DFT results

a-InGaZnO₄ obtained at a quenching rate of 270 K ps⁻¹, Zn atom (with a share of the trapped electrons; neighbours O at 1.89, 1.94 and 2.07 Å; nearest metal In at 2.50 Å; 3.5 Å from the defect) at interstitial H (charge -1; as a hydroxyl; nearest metals Ga at 2.5 Å, Zn at 2.6 Å, Ga at 2.6 Å, In at 2.8 Å and Ga at 3.0 Å) | HSE06 on r²SCAN geometries (remark: such values missed their lab check; a learned potential made the glass; metals trap two of the electrons, and in HSE06 such forms are almost never as stable as charge +1; includes a lasting rearrangement of the glass) | electric quadrupole interaction constant C_Q(⁶⁷Zn) 22.9 MHz | asymmetry parameter η of the electric field gradient tensor 0.17